First-principles data

| Crystal | Symmetry | System | Theory | Remark | Result |
|---|---|---|---|---|---|
| monoclinic HfO2 | P21/c | W on Hf's site next to a vacancy of O, charge +2, spin 1, on the O site with 3 Hf at a mean 2.08 Å, about C1 symmetry, nucleus: Hf with 7 O at 2.04 to 2.35 Å, 3.48 Å from the atom with the most spin | hybrid DFT (HSE06) | - | Voronoi spin population of the atom 0.005 electrons; N_s↑ − N_s↓ in the atom's PAW sphere 0.001 electrons; p-orbital spin population in the atom's PAW sphere 0.001 electrons; N_d↑ − N_d↓ in the atom's PAW sphere 0.002 electrons |
| hydroxylated (101) face of α-cristobalite SiO2 with 4.9 OH nm⁻² present as single silanols | - | gain peak (mostly the symmetric C-H stretch of CH3 bonded to C) in the infrared difference spectrum (after less before, reacting groups only, field normal to the surface, 20 cm-1 line width) of the step O-HfCl3* + tBuOH → O-HfCl2(OtBu)* + HCl (earlier: HfCl4 binds at O-H and loses Cl as HCl), 1.6 nm² per periodic cell | r2SCAN+rVV10 | such values missed their lab check in r2SCAN+rVV10; the product may have lower forms | ω_harm 3018 1/cm |